Calculated properties

Task: estimate the rev-vdW-DF2 result for Ru(C2H5)F4 adsorbed on Al-terminated RuAl(100).
Answer: shortest Ru-Al distance (adsorbate Ru, surface Al) 2.73 Å, shortest F-Al distance (adsorbate F, surface Al) 1.78 Å, d_Ru–C of the adsorbed species 2.07 Å, C–C bond length in the adsorbate 1.51 Å and d_Ru–F of the adsorbed species 2.14 Å